Computed values

rev-vdW-DF2 run on aminosilane (CH3)3Si-N(CH3)2 on an otherwise adsorbate-free Cu(100) facet, associative (non-dissociative) adsorption at 0.99 nm⁻² finished: shortest N(adsorbate)-Cu(surface) bond length = 2.34 Å